First-principles data

ZrTiMo₂Si₄ (space group Pmm2, orthorhombic), neutral Ti monovacancy, 32-atom cell, μ_i = μ_i(pure element) by optPBE-vdW (remark: doubtful: it includes the strain energy of another functional's geometry) → defect formation energy 2.49 eV
Zr₃TiS₄Se₄ (space group Cm, monoclinic) by r2SCAN+D3(BJ) (remark: doubtful: the cell and its end members may not have kept one structure) → alloy formation enthalpy from the P63mc parent compounds ZrSSe and TiSSe 17.20 meV atom⁻¹
Mo₅Al (space group C2/m, monoclinic) by r²SCAN → mean density of states in a window of roughly ±0.4 eV centred on E_F 0.581 states/eV per atom, Voigt–Reuss–Hill shear modulus 109.6 GPa, Hill-averaged Young's modulus 284.6 GPa, Hill-averaged Poisson ratio 0.298, longitudinal wave velocity of the polycrystalline aggregate 6.481 km s⁻¹, S-wave velocity of the polycrystalline material 3.477 km s⁻¹
SnSiGe₂ (010) surface (space group Pmc2₁, orthorhombic), 7.1 Å thick hydrogen-passivated film by r²SCAN → excess energy per unit surface area vs. the bulk and free H₂ molecules 0.377 J m⁻²
V₂Pd₃ (space group Cmcm, orthorhombic) by MACE-MPA-0 (machine-learned potential) → bulk modulus B 147 GPa
LiZnCl3 (space group C2/m) by HSE06+D3 → calculated energy gap 5.94 eV
Ca4GeSe5 (space group I4), neutral Ge-on-Ca antisite, 30-atom cell by HSE → calculated largest spacing between adjacent energy levels near the Fermi level 2.744 eV, calculated E_LUMO − E_HOMO 2.744 eV
Hf2Ta3VC6 (space group P3m1), neutral Ta vacancy (site 2 of 3), 48-atom cell, from the pure elements by r2SCAN+SOC → defect formation energy 5.23 eV
Na₃TlI₄ (space group Cmmm, orthorhombic), Te substituting for I (next to 5 Na and 1 Tl), Te doping level: 12.5% by r²SCAN → a 9.401 Å, length of lattice vector b 13.15 Å, lattice constant c 4.646 Å, mean dopant-site bond length (CN = 6) 3.248 Å, volumetric strain based on volume per atom -1.567 %
HgB₂SnO₆ (space group R-3, rhombohedral) by GGA-PBEsol → heat of formation -1.84 eV/atom
Mg₃Pd₄Sb (space group R-3m, rhombohedral), As substituting for Sb, 1-in-4 replacement by HSE → substitution energy E_sub 0.57 eV
Y₂Ta₂C₃ (space group P-1, triclinic), neutral C monovacancy (next to 2 Ta), supercell of 35 atoms by r²SCAN → largest displacement magnitude among host-lattice atoms 0.137 Å